Calculated properties

At the GW (G0W0@r2SCAN) level, K<sub>2</sub>CdSnCl<sub>6</sub> (R3) shows a calculated band gap of 4.13 eV.
At the GGA-PBEsol level, PbRh2S6 (P-31m) (remark: without LO-TO splitting) shows a highest zone-center phonon of 338 cm-1.
According to rev-vdW-DF2, ordered Sn<sub>0.625</sub>Ge<sub>0.375</sub>O (P4mm) (+1.2% biaxial strain in the (001) plane) has a hole mass (harmonic mean over directions) of 2.372 m_e, an energy relative to the unstrained cell of 2.371 meV/atom and a mean in-plane stress, positive in tension of 2.079 GPa.
At the TASK level, NaBrF6 (R-3m) (remark: doubtful) shows a hole mass (harmonic mean over directions) of 5.046 m_e.
According to DFT-LDA, ordered Hf<sub>0.75</sub>Zr<sub>0.25</sub>O<sub>2</sub> (P-4m2) has a calculated smallest direct gap of 4.296 eV.
At the PBEsol+DMFT level, 2H-NbS2 (P63/mmc) shows a largest lasting moment of a d shell in the paramagnet of 0.244 μB, a largest instantaneous moment of a d shell of 1.689 μB and a mass enhancement of the quasiparticles of 1.177.
According to SevenNet-l3i5 (machine-learned potential), InPbTeF (P4/nmm) has a formation energy of -0.97 eV/atom.
According to GGA-PBEsol, SrAu<sub>4</sub>Sb<sub>4</sub> (I4/m) has an elastic constant C11 of 79.83 GPa, an elastic constant C12 of 37.88 GPa, an elastic constant C13 of 38.75 GPa, an elastic constant C33 of 102.9 GPa and an elastic constant C44 of 9.03 GPa.